Within HSE06 hybrid DFT, Sc3SbTe2 (Immm) is found to have an average volume per atom of 25 Å3/atom.
Within DFT (PBEsol), TaFeIr2 (I-4m2) (remark: not the ground state) is found to have a D(E) averaged from about 0.2 eV below to about 0.2 eV above EF of 0.928 states/eV per atom, a Fermi velocity averaged over the Fermi surface of 3.123 10⁵ m/s, a spin polarization near EF of -16.78 %, a Voigt–Reuss–Hill shear modulus of 163.0 GPa, an isotropic Young's modulus in the Voigt–Reuss–Hill (VRH) scheme of 411.0 GPa and a C11 of 464.2 GPa.
In4BSb5 (R3m) was studied in r2SCAN meta-GGA, where its average volume per atom equals 32 Å3/atom.
Sr3Ca3SnS8 (R-3m) was studied in r2SCAN meta-GGA, where its a-axis lattice constant equals 8.172 Å, its cell length c equals 20.49 Å, its ρ equals 3.188 g/cm^3, its average nearest-neighbour interatomic distance equals 2.767 Å, its shortest center-to-vertex distance in the S coordination polyhedron equals 2.616 Å and its longest center-to-vertex distance in the S coordination polyhedron equals 2.985 Å.